## SbSe2 [C2/m], +1% biaxial strain in the (001) plane
DD-RSH-CAM results
theoretical energy band gap: 1.08 eV

## Sc$_{3}$Ni$_{2}$Ag [P4/mmm]
DFT (r2SCAN) results
D(E) averaged from about 0.2 eV below to about 0.2 eV above E$_{F}$: 0.678 states/eV per atom

## V2WFe2 [R-3m]
DFT (r2SCAN) results
remark: doubtful
mass per unit volume: 10.08 g/cm³
mean nearest-neighbour distance: 2.551 Å
unit cell dimension a: 4.172 Å
unit-cell edge length c: 13.04 Å
mean distance d$_{avg}$ of the 8 nearest atoms from the Fe site: 2.574 Å

## Pb4SSe3 [C2/m]
M06-SX results
theoretical energy band gap: 0.91 eV